DFT results

We ran HSE06 on r2SCAN geometries on an O atom (neighbours Ga at 1.84 Å (which has 4 O), Ga at 1.89 Å (4 O), Ga at 2.24 Å (5 O); 3.41 Å from the defect) at an O vacancy holding one H (charge +1; as H on metal; the missing O was bonded to 3 Ga; nearest metals Ga at 1.8 Å, Ga at 2.0 Å, Ga at 2.1 Å, Ga at 3.1 Å and Ga at 3.6 Å) in a-In-Ga-O (cation ratio In:Ga = 1:5) (remark: such values missed their lab check; a learned potential made the glass) and found that its quadrupole coupling C_Q of ¹⁷O is 5.67 MHz and its field-gradient asymmetry η is 0.85.